{"compound": "regular Si-Si bond with added H and F near the interface of SiO2 on Si(001) (model 3)", "system": "depth in Si = 1.6 Å, relative to interface 1", "method": "HISS", "remark": "one site in one model; one charge is only metastable; the defect moves or rebonds away from this site; its depth differs with its charge; the same calculation in HSE06 missed its lab check", "Fermi energy relative to the Si VBM at which charge states +1 and 0 are equally stable [eV]": -0.13}
{"compound": "interstitial H in amorphous In-Si oxide (In:Si = 14:1)", "system": "charge +1, as a hydroxyl whose O is bonded to In at 2.17 Å, In at 2.17 Å, In at 2.19 Å, with the next O 1.53 Å from H", "method": "r2SCAN", "remark": "a learned potential made the glass; this method's wavenumbers just missed their lab check", "harmonic O-H stretching frequency [cm^-1]": 2800, "d_O-H [Å]": 1.012, "QB(H) [e]": 0.65}